DFT results

ThZrBi (I4/mmm); GGA-PBEsol; formation energy -0.45 eV/atom
YbBe11Se12 (P31m, trigonal); HSE06 hybrid DFT; formation energy -0.75 eV/atom
Ni3InGeS2 (R-3m, rhombohedral); r2SCAN meta-GGA; formation energy -0.38 eV/atom
ScAlO3 (R3c); DFT-LDA; formation energy -3.63 eV/atom
Th3As (Pbcm, orthorhombic); r2SCAN meta-GGA; formation energy -0.64 eV/atom
ferric oxide (C2/m, monoclinic); r2SCAN meta-GGA; formation energy -1.60 eV/atom [measured: Fe2O3 (R-3c): formation enthalpy = -824.2 kJ/mol]
Gd3Ir2Te (Pmn21, orthorhombic); r2SCAN+rVV10; formation energy -1.04 eV/atom
beta-lead(II) oxide (Pbcm, orthorhombic); HSEsol; formation energy -1.06 eV/atom [measured: formation enthalpy = -217 kJ/mol (β, orthorhombic)]